With harmonic transition-state theory on optB88-vdW//rev-vdW-DF2, we obtain for the formation of Al(C2H5)2* and CH3CH(CH3)O* from Al(CH3CH(CH3)O)(C2H5)2* on the Al3Ti(110) surface terminated by aluminum (remark: the same calculation in rev-vdW-DF2 missed its lab check on barriers; only an estimate, as no saddle converged; a reactant or product has no intact minimum) a log10 of the backward rate constant in s⁻¹ (300 °C, per site at unit coverages) of 8.5.
With r²SCAN, we obtain for an In atom (bonded to 6 O; to 5 O without the defect; 3.48 Å from the defect) at interstitial H (charge +1; as a hydroxyl; nearest metals Zn at 2.5 Å, In at 2.6 Å, In at 2.7 Å, In at 3.1 Å and Ga at 3.2 Å) in amorphous In-Ga-Zn-O (In:Ga:Zn = 5:1:6) (remark: such values missed their lab check, which had only other elements; a learned potential made the glass) a quadrupole coupling C_Q of ¹¹⁵In of -306 MHz and a field-gradient asymmetry η of 0.48.
With r²SCAN+rVV10//rev-vdW-DF2, we obtain for the reaction HI* → H* + I* on Sc/Si-terminated ScSi(010) (axes c < a < b) (remark: not checked against measurements; the program warned about an electronic state) a reaction energy (each species adsorbed separately) of -2.64 eV.
With r²SCAN+rVV10, we obtain for the band of the symmetric Si-H stretch of SiH2 bonded to I and O (one mode per cell) at the reacting site before the step O-SiH2I* + H2O → O-SiH2(OH)* + HI (earlier: SiH2I2 binds at O-H and loses I as HI) on α-cristobalite SiO2(101) surface with 4.9 single silanol groups per nm² (1.6 nm² surface cell) (remark: not checked against measurements) an infrared intensity (per cell, field normal to the surface) of 6.2 km/mol.
With r²SCAN, we obtain for interstitial H at the Si core of the Lomer edge dislocation in SiC (silicon carbide) in #216 (Burgers vector 1/2⟨110⟩, line along ⟨110⟩, glide plane (001), core structure: 5/7 ring, one defect per 12.3 Å of line) (remark: the crystal between the cell's cores is strongly sheared) a distance from H to its nearest atom (at the core, charge +1) of 1.12 Å, a Löwdin charge of H (at the core, charge +1) of 0.13 e, a distance of its best site from the core's centre (charge +1) of 0.6 Å and an excess Voronoi volume of its best site in the clean core (charge +1) of 15.2 %.
Calculations on subsurface O interstitial at the Si-terminated CoSi2(111) surface (most favorable subsurface site in the top 2.58 Å for the most weakly adsorbed atom at a coverage of 10.1 O atoms per nm² (5 per supercell), the rest left on the surface) with RPBE on rescaled rev-vdW-DF2 geometries (remark: the same calculation in rev-vdW-DF2 missed its lab check on pure metals; the thin clean slab is slightly more stable with its upper planes slid; the layer reconstructs the surface, and other reconstructions may be lower; metastable, as a structure with a displaced host atom lies over 1 eV lower; reference state: metastable, as a structure with a displaced host atom lies lower) yield an energy relative to O on the surface of 1.10 eV.
Calculations on the aqueous reaction Zr(OH)3-NHZr(OH)3 + F⁻ (Zr–N cleavage, cluster model of an oxidized Zr nitride surface) (3 extra explicit H2O, [etchant] = 1 M, incoming ligand coordinates to the metal first) with LC-ωPBE-D3(BJ)/SMD//B3LYP-D4 (remark: this method missed its lab check; includes the metal's uptake of water; the metal may hold too few waters; forms with a further bridge, which can be much lower, were left out) yield a Gibbs energy of the reactant complex relative to the separated reactants (25 °C) of -117.4 kJ/mol, a Gibbs energy of the first transition state relative to the separated reactants (Zr-F forms, 25 °C) of -100.6 kJ/mol, a Gibbs energy of the intermediate relative to the separated reactants (with the bond whole and a new group other than water on the metal, 25 °C) of -163.6 kJ/mol, a Gibbs energy of the second transition state relative to the separated reactants (Zr-N breaks, 25 °C) of -103.3 kJ/mol and a Gibbs energy of the product complex relative to the separated reactants (25 °C) of -193.3 kJ/mol.
Calculations on tetragonal P42/nmc Hf0.5Zr0.5O2 co-doped with La on 12.5% of cation sites and F on 6.25% of anion sites (no applied stress, one SQS realization with cell contents Hf14Zr14La4O60F4) with GGA-PBEsol (remark: the same calculation in r2SCAN+rVV10 missed its lab check; the tetragonal cell is distorted, and is tetragonal only on average) yield an energy relative to the polar Pca21 phase of 10.1 meV per formula unit.
With transition-state theory on HSE06-D3(BJ)//r²SCAN+rVV10, we obtain for the reaction Mo(CO)6 → MoC6O6(NH2)* (in which the surface's Si-N bond parts, with what it took from the surface in brackets) at a full inhibitor layer of pivalic acid (bound by tBuCOOH + NH2* → C5H9O2* + NH3; 3.4 per nm²), less one molecule per cell, on amorphous Si3N4 with 4.3 NH2 and 4.3 NH per nm² (1.16 nm² cell, gas at 10 Pa) (remark: not checked against measurements; its edge-sharing tetrahedra may be unusually reactive; one patch of a glass that a learned potential made; the slab has a lower form; with estimated vibrations) a log10 of the rate constant of the reaction from the adsorbed state in s⁻¹ (250 °C) of -12.2.
Calculations on rutile TiO2 ((101) film clamped to the lattice of IrO2, space group P21/c, the ideal rutile cell's axes) with DFT-LDA (remark: not checked against measurements) yield a lattice constant a of 4.603 Å, a lattice constant b of 4.440 Å, a lattice constant c of 2.927 Å, a volume per formula unit of 29.91 Å³ and a largest deviation of a cell angle from 90° of 0.4 degrees.
Calculations on Mo(CH3C(CH2)(CH3)N)((CH3)3CN)(N(CH3)2)2 adsorbed on Mo(111) with optB88-vdW//rev-vdW-DF2 (remark: the same calculation in rev-vdW-DF2 missed its lab check) yield a formation energy (against Mo(s), CH4(g), NH3(g) and H2(g)) of 5.72 eV.
Calculations on the SiHCH3* → SiCH3* + H* step on the Si-terminated RhSi(011) slab (MnP prototype, axes b < a < c) with rev-vdW-DF2 (remark: not checked against measurements) yield a reaction energy (each species adsorbed separately) of 0.02 eV.
Calculations on HNMe2 adsorbed on bare monoclinic HfO2(-111) (coverage 0.76 per nm², intact) with r²SCAN+rVV10 yield a shortest bond from adsorbate N to surface Hf of 2.37 Å, a largest change in C-N bond length on adsorption of 0.022 Å, a largest change in C-H bond length on adsorption of -0.014 Å and a largest change in N-H bond length on adsorption of 0.012 Å.
With r²SCAN+rVV10, we obtain for the short-circuited Ru/wz-AlN/Ru heterostructure with all layers (0001)-oriented (8 cation planes thick, hcp Ru strained to fit the film, abrupt single-domain model) (remark: the same calculation in HSE06 missed its lab check; sensitive to the k-mesh) an electron barrier (interface that the polarization points away from) of 3.04 eV, an electron barrier (interface that the polarization points toward) of 3.19 eV, a hole barrier (interface that the polarization points away from) of 1.89 eV and a hole barrier (interface that the polarization points toward) of 1.74 eV.
With r²SCAN+rVV10, we obtain for the reaction MoO2Cl2 → MoO2Cl* + Cl* at a full inhibitor layer of dichlorodimethylsilane (bound by SiMe2Cl2 → SiC2H6* + 2 Cl*; 2.0 per nm²) on bare W(110) slab (surface cell area 1.48 nm²) (remark: the inhibitors move aside, over an unknown barrier) a Bader charge of the reacting Mo atom at the transition state of 1.54 e and a Bader charge of the reacting Cl atom at the transition state of -0.61 e.
With HSE06 on r²SCAN geometries, we obtain for an O atom (bonded to 1 Ga and 2 Zn at 1.83 to 1.92 Å) in amorphous In-Ga-Zn-O (In:Ga:Zn = 1:1:2) (undefected host, quenched structure no. 6) (remark: such values missed their lab check; a learned potential made the glass) a quadrupole coupling C_Q of ¹⁷O of 5.01 MHz.
With r²SCAN+rVV10, we obtain for (1,3-cyclohexadiene)(methylcyclopentadienyl)iridium adsorbed on bare Ir(111) (coverage 0.98 × 10¹⁴ cm⁻², molecular state) (remark: partly dissociated, with a bond stretched by over 18%) a deformation energy of the surface of 0.70 eV, a deformation energy of the adsorbate of 5.33 eV, an interaction energy of the deformed adsorbate and surface of -8.62 eV and a nonlocal dispersion term of the adsorption energy of -1.33 eV.
With DD-RSH-CAM, we obtain for C_W in 2H-tungsten diselenide a transition level above valence band (0/-1) of 0.66 eV and a transition level below conduction band (0/-1) of 0.85 eV.
With GGA-PBEsol, we obtain for the Σ9 (111)/(-1-15)[1-10] asymmetric tilt grain boundary in rock-salt TaC (remark: not checked against measurements) a grain boundary energy of 2.082 J/m².
With rev-vdW-DF2//r²SCAN+rVV10, we obtain for a full inhibitor layer of hexamethyldisilazane (bound by SiMe3(NHSiMe3) + H* → SiC3H9* + SiC3H11N) on amorphous Al2O3 surface with an OH density of 7.2 nm⁻² (1.11 nm² periodic slab, molecular surface concentration 2.7 nm⁻²) (remark: r2SCAN+rVV10 missed its lab check on layers' densities and losses; one patch of a glass that a learned potential made; the slab has a lower form; this layer may not form) a mean reaction energy per molecule of -0.79 eV and a reaction energy of putting back the most weakly held molecule of -0.69 eV.
With PBE0-D3(BJ)//ωB97X-D3(BJ), we obtain for the product-side complex on the gas-phase pathway from HCl + Si(OCH3)(OSiH3)3 to CH3OH + SiCl(OSiH3)3 (singlet; second reactant: a molecular model of a methoxy group; surface modeled: silica) (remark: not checked against measurements) an enthalpy at 298 K relative to the separated reactants of -11.5 kJ/mol.
With HSE06 on r²SCAN geometries, we obtain for an O atom (bonded to 4 In at 2.10 to 2.45 Å) in indium gallium oxide (amorphous, 3 In per 1 Ga) (undefected host, quenched structure no. 4) (remark: such values missed their lab check; a learned potential made the glass) a quadrupole coupling C_Q of ¹⁷O of 4.80 MHz.
Calculations on the gas-phase dissociation Ru(MeCp)H⁺ → Ru(MeCp) + H⁺ with ωB97M-V//ωB97X-D3(BJ) (remark: not checked against measurements) yield a dissociation energy at 0 K of 9.71 eV.
Calculations on the surface reaction cyclo[C(CH2CH3)(SiI3)CHCHCHCH]* → cyclo[C(CH2CH3)(SiI2)CHCHCHCH]* + I* over the Si-terminated (111) plane of NiSi2 with RPBE//rev-vdW-DF2 (remark: the barrier may be too low, as DFT didn't follow the whole path) yield an energy of the transition state relative to the gas-phase reactant of 1.43 eV.